Computed values

r2SCAN meta-GGA run on AgCa2O8Rh3 (#160) finished: effective mass of electrons = 10.00 m₀
r2SCAN meta-GGA run on dithorium oxide phosphate (#64) finished: K_0 = 132 GPa
r2SCAN meta-GGA run on Y5AuGa2 (I4/mcm) finished: cell volume per atom = 26 A^3/atom
r2SCAN shifted to the HSE06 gap + spin-orbit coupling run on bismuth orthoborate (#160) finished: zero-frequency electronic refractive index = 2.12, electronic contribution to the dielectric constant = 4.48, real part of the complex refractive index at 589 nm = 2.18, double refraction at long wavelengths = 0.158, birefringence at a wavelength of 589 nm = 0.186, V-number = 23